* H/Si(110) at a coverage of one H on every top-layer Si atom, etch step (*Si)(*SiH)SiCl2 + HCl(g) → (*Si)SiCl3 + *SiH2 (HCl breaking the Si-Si chain bond; once the site has reacted with 1 HCl), simulation cell of 1.25 nm²: transition-state theory on HSE06-D3(BJ)//r²SCAN+rVV10 (remark: r2SCAN+rVV10 missed its lab check on barriers) log10(r/s⁻¹) for barrier crossing per vacant site from the gas at 1 Torr and 25 °C -23.0, log10(r/s⁻¹) for barrier crossing per vacant site from the gas at 1 Torr and 250 °C -12.0, log10(r/s⁻¹) for barrier crossing per vacant site from the gas at 1 Torr and 600 °C -6.0, log10 of the rate constant in s⁻¹ for passage from the adsorbed state through the TS at 25 °C -17.2, log10 of the rate constant in s⁻¹ for passage from the adsorbed state through the TS at 250 °C -4.9
* amorphous SiO₂ bearing 1.4 free OH groups per nm², ligand transfer O* + TiF4 → O-TiF3* + F*, which hands F to a top Si atom (originally bonded to 4 O), surface area of 1.45 nm² per cell: transition-state theory on rev-vdW-DF2//r²SCAN+rVV10 (remark: not checked against measurements; a higher saddle may lie on the way; one patch of a glass that a learned potential made; the barrier may be largely the molecule's release from another site; the site is in a strained three-membered ring; the surface is metastable, as it has a lower form) log10(rate/s⁻¹) per free site, from the gas at 1 Torr and 150 °C -0.2, log10(rate/s⁻¹) per free site, from the gas at 1 Torr and 250 °C 0.0, log10(rate/s⁻¹) per free site, from the gas at 1 Torr and 350 °C 0.1, lg(k/s⁻¹) at 150 °C, reactant already adsorbed 3.0, lg(k/s⁻¹) at 250 °C, reactant already adsorbed 4.7, lg(k/s⁻¹) at 350 °C, reactant already adsorbed 5.8
* H-covered Ge(110), reaction SiHCl3(g) + H* → SiHCl2* + HCl(g) (exchange with a surface group; the two bonds swap partners) at a surface Ge atom, 1.36 nm² cell: transition-state theory on r²SCAN+rVV10 (remark: not checked against measurements) log10(rate/s⁻¹) per free site from the gas at 1 Torr, 300 °C -15.2, log10(rate/s⁻¹) per free site from the gas at 1 Torr, 400 °C -12.6, log10(rate/s⁻¹) per free site from the gas at 1 Torr, 500 °C -10.7, common logarithm of the rate constant in s⁻¹ for the adsorbed reactant to cross the barrier at 300 °C -6.1, common logarithm of the rate constant in s⁻¹ for the adsorbed reactant to cross the barrier at 400 °C -3.3, common logarithm of the rate constant in s⁻¹ for the adsorbed reactant to cross the barrier at 500 °C -1.2
* β-Si₃N₄(0001) (OH: 6.0 nm⁻², NH: 6.0 nm⁻²), etch step (*N)2(*NH)SiF + HF(g) → (*N)(*NH)SiF2 + *NH (HF breaking the Si-N back bond (to *N)), simulation cell of 1.50 nm²: transition-state theory on rev-vdW-DF2//r²SCAN+rVV10 (remark: r2SCAN+rVV10 missed its lab check on barriers; the saddle may be that of another motion; the surface is metastable, as it has a lower form) log10(r/s⁻¹) for barrier crossing per vacant site from the gas at 1 Torr and 25 °C -11.2, log10(r/s⁻¹) for barrier crossing per vacant site from the gas at 1 Torr and 250 °C -5.6, log10(r/s⁻¹) for barrier crossing per vacant site from the gas at 1 Torr and 600 °C -2.6, log10 of the rate constant in s⁻¹ for passage from the adsorbed state through the TS at 25 °C -8.9, log10 of the rate constant in s⁻¹ for passage from the adsorbed state through the TS at 250 °C -0.2, log10 of the rate constant in s⁻¹ for passage from the adsorbed state through the TS at 600 °C 4.5
* clean InP(110), etch step NF3(g) → F (on 1 In) + NF2 (on 1 P) (NF3 breaking its N-F bond), surface area of 1.47 nm² per cell: transition-state theory on r²SCAN+rVV10 (remark: not checked against measurements) log10(rate/s⁻¹) per free site, from the gas at 1 Torr and 25 °C 4.7, log10(rate/s⁻¹) per free site, from the gas at 1 Torr and 250 °C 3.7, log10(rate/s⁻¹) per free site, from the gas at 1 Torr and 600 °C 3.4, lg(k/s⁻¹) at 25 °C, reactant already adsorbed 11.4, lg(k/s⁻¹) at 250 °C, reactant already adsorbed 11.8, lg(k/s⁻¹) at 600 °C, reactant already adsorbed 12.1
* clean 2×1 Ge(001) with all top-layer sites occupied by silicon, reaction Si2H6(g) → Si2H5* + H* (dissociative adsorption) at the two atoms of one dimer (bare Si and bare Si), A = 2.56 nm² per surface cell: transition-state theory on HSE06-D3(BJ)//r²SCAN+rVV10 (remark: r2SCAN+rVV10 missed its lab check on barriers) log10(rate/s⁻¹) per free site from the gas at 1 Torr, 500 °C 4.6, common logarithm of the rate constant in s⁻¹ for the adsorbed reactant to cross the barrier at 300 °C 9.9, common logarithm of the rate constant in s⁻¹ for the adsorbed reactant to cross the barrier at 400 °C 10.2, common logarithm of the rate constant in s⁻¹ for the adsorbed reactant to cross the barrier at 500 °C 10.4